1. RbPtH2Cl8 (P-1): r2SCAN+rVV10 shifted to the HSE06 gap computed onset above band gap 0.07 eV, onset of direct absorption at 10 per μm 1.85 eV, efficiency of an ideal solar cell 0.5 μm thick by direct absorption 31.3 %
2. UNiGa5 (P4/mmm): DFT (r2SCAN) net magnetic moment 0.0 μB/atom